DFT results

At the B3LYP-D4/C-PCM with 12 explicit outer waters level, aqueous [Fe(NH2OH)2(H2O)4]³⁺ (octahedral, sextet, ligand bound by 2 O on N, protonated at amine N ×2; ligand, in any protonation state: hydroxylamine) shows a mean bond length from Fe to the ligand's O on N of 1.959 Å, an average iron–water bond length of 2.091 Å, a number of solute–outer water hydrogen bonds with the solute as donor of 12 and a number of hydrogen bonds accepted from outer-sphere water molecules of 3.